Within PET-MAD-S 1.6 (machine-learned potential), eta-Ti3N2 is found to have a volume per atom of 11.2 Å^3/atom.
Within SevenNet-0 (machine-learned potential), Sc3Ru3Ge2Si [P-62m] is found to have a bulk modulus of 152 GPa.